Simulation summary

compound & symmetry & system & method & remark & result & measured \\
\hline
Ba4SO3 & Pm-3m & - & DFT (PBEsol) & - & density 5.439 g/cm^3; mean distance to the closest neighbouring atom 2.885 Å; lattice constant a 5.771 Å; S–neighbour distance averaged over the 6 closest atoms 2.885 Å; O–neighbour distance averaged over the 6 closest atoms 2.885 Å & - \\
Rb (rubidium) & Im3̄m, cubic & (001) biaxial strain, ε = -1.6% & DFT (PBEsol) & doubtful: the k-mesh, or the interpolation on it, may be too coarse & density 1.625 g/cm^3; mean distance to the closest neighbouring atom 4.845 Å; shortest Rb–X distance (X in the first shell) 4.845 Å; maximum first-shell bond length around rubidium 4.845 Å; out-of-plane strain normal to (001) 4.237 % & unstrained Rb (cubic, Im-3m): density = 1.53 g/cm³ \\
TaZrHf₂N₄ & I4̄m2, tetragonal & - & DFT (PBEsol) & - & density 12.66 g/cm^3; mean distance to the closest neighbouring atom 2.231 Å; lattice constant a 4.480 Å; c 8.958 Å; Ta-site bond length averaged over the 6 nearest neighbours 2.240 Å & - \\
cubic boron arsenide & F4̄3m, cubic & - & DFT (PBEsol) & doubtful & density 5.214 g/cm^3 & density = 5.22 g/cm³ \\